DFT results

| Crystal | Space group | Case | Functional | Remark | Result |
|---|---|---|---|---|---|
| CaAuGa | - | (100) thin film, slab thickness of about 8 Å, indexed in the ordered cell, Ca atoms nearest the surface replaced with Ba | OFR2 | - | WF 2.09 eV |
| MgTl2Cl4 (100) surface | C2/m | 11.6-Å-thick slab | DFT (r2SCAN) | - | surface energy per unit area 0.13 J m⁻² |
| rock-salt InP | Fm-3m | Mg on the In site (MgIn), 1 out of 16 | DFT (r2SCAN) | doubtful | substitution energy E_sub -0.49 eV |
| Ti6C2O (001) surface | P42/mnm | 9.2-Å-thick slab | DFT (r2SCAN) | - | avg. NN distance r_NN 2.037 Å; separation of the film's two opposite outermost atomic planes 7.653 Å; minimum atomic pair distance r_min 1.937 Å |
| Ti3Cu2Al | P4/mmm | neutral Ti-on-Al antisite defect (TiAl), 24-atom supercell | TM | - | DOS near E_F (about ±0.4 eV) 1.143 states/eV per atom |
| ScZr2Fe | Pnma | - | SevenNet-l3i5 (machine-learned potential) | - | K_0 90 GPa |
| ZrNb3V8 | P3m1 | - | DFT (PBEsol) | - | DOS near E_F (about ±0.4 eV) 1.144 states/eV per atom |
| BaCa2Mg2In2 | R-3m | Sn on the In site (SnIn), 1 out of 8 | DFT (r2SCAN) | - | substitution energy E_sub -0.71 eV |
| LaAu2GaSi | P4/nmm | neutral Si vacancy, 40-atom cell, from the pure elements | r2SCAN+SOC | - | defect formation enthalpy ΔH_f 1.76 eV |
| Li3MgAl4 | P-4m2 | Cd on the Li site (CdLi) (14-fold site), 1 out of 12 | DFT (PBEsol) | - | cell parameter a 4.233 Å; c 7.591 Å; volume change per atom 1.980 % |
| Ta2NbP3 (10-10) surface | R32 | 6.6-Å-thick slab | DFT (r2SCAN) | doubtful: the average over energy may be far from the value at the Fermi level itself, and can even change the other way | DOS near E_F (about ±0.2 eV) 0.336 states/eV per atom |
| ordered Ba0.25Ca0.75Al2 | Cm | neutral native Ca interstitial (Ca(i)), 36-atom supercell | r2SCAN+SOC | - | DOS near E_F (about ±0.4 eV) 0.462 states/eV per atom |
| Al3C | R-3m | Ga on the Al site (GaAl) (12-fold site), 1 out of 21 | WC | - | DOS near E_F (about ±0.4 eV) 0.241 states/eV per atom |
| CoTeBr | C2/m | free-standing 2D crystal, thickness of 3 layers | N12-SX | - | EA 3.87 eV |
| PdNb2Te5Se | Cm | - | r2SCAN+rVV10 | - | cell volume per atom 26.6 Å3/atom |
| Ca3Mg2Al (110) surface | P4/mmm | 10.8-Å-thick slab | hybrid DFT (HSE06) | doubtful: it includes the strain energy of another functional's geometry | surface energy per unit area 0.66 J m⁻² |
| SnHg3Se4 (100) surface | I-42m | 6.3-Å-thick slab | hybrid DFT (HSE06) | - | calculated electronic band gap 2.32 eV |
| Sn2ZnO3 | Pmn21 | - | DFT (r2SCAN) | doubtful: it includes the strain energy of another functional's geometry | formation energy -1.28 eV atom⁻¹ |
| HfMn4P2 | P42/mnm | - | DFT (r2SCAN) | - | cell volume per atom 11.9 Å3/atom |
| ordered W0.25Mo0.75C | Pmn21 | neutral Mo-on-W antisite defect (MoW), vs. pure elements, 32 atoms/cell | r2SCAN+SOC | doubtful: it includes the strain energy of another functional's geometry | defect formation enthalpy ΔH_f -0.02 eV |
| SnHgSe2 | R3m | free-standing 2D crystal, thickness of 2 layers | SevenNet-0+D3(BJ) (machine-learned potential) | - | cleavage energy 0.41 J m⁻² |
| ordered BaMg1.5Zn0.5 | R-3m | neutral vacant Ba site (VBa), vs. pure elements, 24 atoms/cell | DFT (r2SCAN) | - | defect formation enthalpy ΔH_f 1.21 eV |
| BeCdO2 (110) surface | I-42d | 8.2-Å-thick slab | optB86b-vdW | - | E_vac − E_VBM 5.99 eV |
| Ca2MgZn3 | R-3m | Ga substituting for Zn, 1 in 12 | DFT (PBEsol) | - | DOS near E_F (about ±0.4 eV) 0.573 states/eV per atom |
| YbPd2Si (010) surface | Pnma | 6.9-Å-thick slab | optPBE-vdW | doubtful: it includes the strain energy of another functional's geometry | surface energy per unit area 1.47 J m⁻² |
| NbNi2Al5 (100) surface | I4/mmm | 9.8-Å-thick slab | r2SCAN+rVV10 | - | WF 4.56 eV |
| ordered NbWS3.5Te0.5 | P3m1 | - | rVV10 | - | DOS near E_F (about ±0.4 eV) 0.451 states/eV per atom |
| Cs2Sr2AsBi | P4mm | neutral native As interstitial (As(i)), 24-atom supercell | r2SCAN+D3(BJ) | - | total spin magnetic moment of the cell 1 Bohr magnetons; largest local spin magnetic moment μ_spin 0.218 Bohr magnetons |
| ScCu2O4 | C2/c | Lu on the Sc site (LuSc), 1 out of 4 | r2SCAN+D3(BJ)-ATM | - | total spin magnetic moment of the cell 3.994 Bohr magnetons |
| PtZn3 (100) surface | I4/mmm | 9.5-Å-thick slab | DFT (r2SCAN) | - | surface energy per unit area 1.34 J m⁻² |
| BaSi2 | P6/mmm | Fe on the Si site (FeSi), 1 out of 24 | DFT (r2SCAN) | - | DOS near E_F (about ±0.4 eV) 0.451 states/eV per atom; spin polarization near E_F -3.37 %; total spin magnetic moment of the cell 2.033 Bohr magnetons; largest local spin magnetic moment μ_spin 2.452 Bohr magnetons |
| TiHg | - | (101) thin film, around 14 angstroms thick, outermost mercury swapped out for cadmium | WC | - | calculated electronic band gap 0.00 eV |